{"compound": "O-site N dopant in low-density a-InGaZnO4 (5.53 g/cc)", "system": "O site originally coordinated by Ga (1.83 Å), two Zn (1.98 and 2.49 Å) and In (2.16 Å)", "method": "r2SCAN", "remark": "a learned potential made the glass; not checked against measurements, and a related check on crystals missed; one site in one model", "E(-/+) - E_VBM [eV]": 0.47}
{"compound": "a-SiO2, surface OH number density = 4.1 per nm²", "system": "etch step (*O)Si(OH)3 + H2O(g) → *OH + Si(OH)4(g) (H2O breaking the last Si-O back bond; once the site has reacted with 1 H2O), Si site with initial Si–O bond lengths of 1.61, 1.62, 1.63 and 1.64 Å, cell area 1.45 nm²", "method": "r2SCAN+rVV10", "remark": "not checked against measurements; one patch of a glass that a learned potential made; one site of one small amorphous model; the surface is metastable, as it has a lower form", "energy of adsorption before the reaction step (negative if bound) [eV]": -0.79, "reaction energy at infinite separation of both reactants and products [eV]": 0.89, "most favorable ΔEr among the sites examined, with reactants and products both at infinite separation [eV]": 0.75, "energy of the adsorbed product state with respect to the separated reactants [eV]": -0.43, "reaction energy of the product desorption step [eV]": 1.32}
{"compound": "second transition state in the aqueous cleavage of the B-N bond of B(NH2)(OH)-NHB(NH2)2 (a cluster model of boron nitride) by acid hydrolysis with H3O⁺", "system": "3 further explicit waters, etchant at 1 mol/L, associative path; at this point: 2 H transfers", "method": "ωB97M-V/SMD//B3LYP-D4", "Wiberg bond index of the B–N bond to the leaving group": 0.88, "IAO net charge q(B) of the central atom [e]": 0.82, "IAO charge on the leaving N [e]": -0.86}
{"compound": "pristine (100) facet of Cu", "system": "ordered monolayer of the thiol C12H23F3S (R-SH → RS* + ½ H2, R = 12,12,12-trifluorododecyl)", "method": "BEEF-vdW on rev-vdW-DF2 geometries", "remark": "not checked against measurements; without the metal adatoms that real thiolates bind; a small difference, which magnifies errors", "incremental reaction energy per added molecule (3.16 → 3.94 nm⁻², negative if exothermic) [eV]": -1.9, "incremental reaction energy per added molecule (3.94 → 4.51 nm⁻², negative if exothermic) [eV]": -2.1}
{"compound": "reaction Ru(CH2CHCH2)2(cod)* + O* → Ru(CH2CHCH2)(cod)* + CH2CHCH2O* on Ru(0001)", "system": "cod: 1,5-cyclooctadiene", "method": "harmonic transition-state theory on r2SCAN+rVV10//rev-vdW-DF2", "remark": "the same calculation in rev-vdW-DF2 missed its lab check on barriers; only an estimate, as no saddle converged", "log10 of the forward rate constant in s⁻¹ at 200 °C, per site at unit coverages": -1.9, "log10 of the forward rate constant in s⁻¹ at 300 °C, per site at unit coverages": 0.6, "log10 of the forward rate constant in s⁻¹ at 400 °C, per site at unit coverages": 2.4, "log10 of the backward rate constant in site⁻¹ s⁻¹ at 300 °C and unit coverages": -15.1}
{"compound": "AlH(CH3) adsorbed on Al-terminated γ-TiAl(110)", "method": "optB88-vdW//rev-vdW-DF2", "remark": "the same calculation in rev-vdW-DF2 missed its lab check", "formation energy relative to Al(s) and CH4(g) [eV]": -0.40}
{"compound": "the aqueous conversion of [Ti(C3H6NO2)(OH)3(H2O)] (octahedral, singlet, ligand bound by 1 amine N and 1 carboxyl O) to [Ti(C3H7NO2)(OH)4(H2O)] (octahedral, singlet, ligand bound by 1 carboxyl O, protonated at amine N)", "system": "balanced by liquid water; ligand, in any protonation state: β-alaninate", "method": "ωB97M-V/SMD//B3LYP-D4 with 12 explicit outer waters and a learned potential's vibrations", "remark": "not checked against measurements; unsure by about 10 kJ/mol", "standard Gibbs free energy change at 25 °C [kJ/mol]": 16.0}
{"compound": "Se + Y system (two neutral atoms in free space)", "system": "state: lowest found, ratio: interaction energy / unscreened nuclear repulsion energy", "method": "scalar-relativistic r2SCAN", "remark": "not checked against measurements", "screening function at r = 2.2 Å": -0.000524}